rev-vdW-DF2 run on reaction SiH4* + Cl* → SiH3* + HCl* on Ni-terminated δ-Ni2Si(100) (axes b < a < c) precovered with 5.7 Cl per nm², supercell area of 1.05 nm² (remark: the barrier may be too high, as the path starts above the reactants' lowest state) finished: r(Si···H) of the scissile bond in the transition structure = 2.05 Å, H···Cl distance in the TS geometry (bond making) = 1.56 Å, imaginary frequency of the transition state (magnitude, rigid slab) = 370 cm⁻¹, net Bader charge of the adsorbate at the transition state = 0.01 e, ZPE difference between transition state and initial state = -0.11 eV
rev-vdW-DF2 run on SiHI2(ads) → SiI2(ads) + H(ads) over Si-precovered (10.3 per nm²) Ru/Si-terminated RuSi(110) of the CsCl type, supercell area of 0.97 nm² (remark: the saddle has no imaginary mode on a rigid slab; the barrier may be too low, as DFT didn't follow the whole path) finished: r(Si···H) of the scissile bond in the transition structure = 1.94 Å, net Bader charge of the adsorbate at the transition state = -0.62 e, ZPE difference between transition state and initial state = -0.05 eV